Computed values

At the r²SCAN level, monoclinic La₆Rh₂Ir (P2₁/c) shows an electrons per atom (filled shells, Ir 5d) of 7.9 and a band centre from the Fermi level (filled shells, Ir 5d) of -3.05 eV. According to r²SCAN+rVV10, monoclinic C₁₄H₁₂O₂Se (C2/c) has an electrons per atom (filled shells, Se 4p) of 2.9 and a band centre from the valence band top (filled shells, Se 4p) of -4.31 eV. According to r²SCAN+rVV10, orthorhombic CoTiTe₂ (Cmce) has an electrons per atom (filled shells, Te 5p) of 4.3 and a band centre from the Fermi level (filled shells, Te 5p) of -3.52 eV. According to r²SCAN, orthorhombic Y₃Zn₂Ga₇ (Cmmm) has an electrons per atom (filled shells, Y 4d) of 2.2, a band centre from the Fermi level (filled shells, Y 4d) of -2.33 eV, an electrons per atom (filled shells, Zn 3d) of 9.9, a band centre from the Fermi level (filled shells, Zn 3d) of -7.92 eV, an electrons per atom (filled shells, Ga 4s) of 1.1 and a band centre from the Fermi level (filled shells, Ga 4s) of -6.53 eV. According to r²SCAN+U+rVV10, triclinic MnH₂Br₄ (P1̄) has an electrons per atom (filled shells, Mn 3d) of 5.2, a band centre from the valence band top (filled shells, Mn 3d) of -3.45 eV, an electrons per atom (filled shells, H 1s) of 0.5, a band centre from the valence band top (filled shells, H 1s) of -5.83 eV, an electrons per atom (filled shells, Br 4p) of 5.4 and a band centre from the valence band top (filled shells, Br 4p) of -2.38 eV. According to r²SCAN, triclinic Fr₂In₂(Te₄O₁₀)(TeO₃)₂ (P1̄) has an electrons per atom (filled shells, In 5s) of 0.5, a band centre from the valence band top (filled shells, In 5s) of -5.24 eV, an electrons per atom (filled shells, In 5p) of 0.8, a band centre from the valence band top (filled shells, In 5p) of -3.71 eV, an electrons per atom (filled shells, Te 5s) of 1.3 and a band centre from the valence band top (filled shells, Te 5s) of -7.99 eV. At the r²SCAN level, monoclinic CuZn₂Ga₈ (C2/m) shows an electrons per atom (filled shells, Ga 4p) of 2.1 and a band centre from the Fermi level (filled shells, Ga 4p) of -4.02 eV. According to r²SCAN, monoclinic Na₃YSc₂S₆ (C2/m) has an electrons per atom (filled shells, Y 4d) of 1.8, an electrons per atom (filled shells, Sc 3d) of 1.6, an electrons per atom (filled shells, S 3p) of 5.0 and a band centre from the valence band top (filled shells, S 3p) of -1.80 eV.